First-principles data

CaY2Co in C2/m by r2SCAN → mean Bader charge (Ca) 0.97 e, mean Bader charge (Y) 0.63 e, mean Bader charge (Co) -2.22 e
Tl3CaIn3I8 (thallium calcium indium iodide) in R-3m by r2SCAN+rVV10 → mean Bader charge (Tl) 0.58 e, mean Bader charge (Ca) 1.52 e, mean Bader charge (In) 0.64 e, mean Bader charge (I) -0.65 e
C24H18BrCo2KO8 in P-1 by r2SCAN+rVV10 → mean Bader charge (K) 0.91 e, mean Bader charge (Co) 0.80 e, mean Bader charge (H) 0.20 e, mean Bader charge (C) 0.20 e, mean Bader charge (O) -1.25 e, mean Bader charge (Br) -0.78 e
Li8SnO6 (lithium tin oxide) in R-3 by r2SCAN → mean Bader charge (Li) 0.88 e, mean Bader charge (Sn) 2.47 e, mean Bader charge (O) -1.58 e
H2SI2 in P21/c by r2SCAN+rVV10 → mean Bader charge (H) 0.07 e, mean Bader charge (S) 0.05 e, mean Bader charge (I) -0.09 e
intermetallic Ir2Sn3 in P63/mmc by r2SCAN → mean Bader charge (Ir) -1.15 e, mean Bader charge (Sn) 0.77 e
In2(C2O4)3·6H2O in P21/c by r2SCAN+rVV10 → mean Bader charge (In) 2.08 e, mean Bader charge (H) 0.65 e, mean Bader charge (C) 1.76 e, mean Bader charge (O) -1.25 e
intermetallic Gd2Ni2Al in Immm by r2SCAN → mean Bader charge (Gd) 1.28 e, mean Bader charge (Ni) -1.47 e, mean Bader charge (Al) 0.39 e